Simulation summary

Compound; Space group; System; Theory; γ_surf [J/m²]
orthorhombic Fe2MnGa; Immm; (1 1 0) surface plane; r2SCAN meta-GGA; 1.87